{"formula": "TiSn3S4Te3Se", "sg": "No. 8", "xc": "TPSS", "remark": "doubtful: it includes the strain energy of another functional's geometry", "alloy formation enthalpy from the C2/m parent compounds TiSn3S4Te4 and TiSn3S4Se4 [meV atom⁻¹]": 7.694}